Simulation summary

Within r2SCAN+rVV10, a free-standing Hf$_{0.5}$Zr$_{0.5}$O$_{2}$ slab (parent phase: monoclinic P21/c, orientation: (100), cation layers: 6) (interleaved Hf and Zr planes, top and bottom surfaces each with 2 NH$_{3}$ adsorbed per 27 Å² cell) (remark: not checked against measurements) is found to have a mean bond length in cation layer 1 (counted from the surface, mean of both faces) of 2.150 Å, a mean bond length in cation layer 2 (counted from the surface, mean of both faces) of 2.132 Å and a mean bond length in cation layer 3 (counted from the surface, mean of both faces) of 2.134 Å. The Mg-H pair (Mg$_{\mathrm{Al}}$–H$_{\mathrm{i}}$) in alpha-Al$_{2}$O$_{3}$ (q = 0, point group C1) was studied in RPBE at r2SCAN's lattice, where its bond length H-O (at the defect) equals 1.008 Å and its distance H···O (to the nearest acceptor that the defect's H faces) equals 1.699 Å. Within HSE06 on r2SCAN geometries, an O atom (bonded to 1 In and 2 Ga; 3.74 Å from the defect) at interstitial H (charge -1; as a hydroxyl; nearest metals Ga at 2.5 Å, Ga at 2.5 Å, Ga at 2.5 Å, In at 2.5 Å and Ga at 3.1 Å) in amorphous indium gallium oxide with an atomic In:Ga ratio of 1:1 (remark: such values missed their lab check; a learned potential made the glass; metals trap two of the electrons, and in HSE06 such forms are almost never as stable as charge +1; includes a lasting rearrangement of the glass) is found to have a quadrupole coupling C_Q of ¹⁷O of 6.22 MHz. the gas-phase dissociative ionization e⁻ + NHEt → MeCH=NH⁺ + H + 2 e⁻ (parent molecule: ethylaminyl radical) was studied in B2GP-PLYP-D3(BJ)//ωB97X-D3(BJ) (remark: not checked against measurements), where its thermochemical threshold energy at 0 K equals 10.48 eV.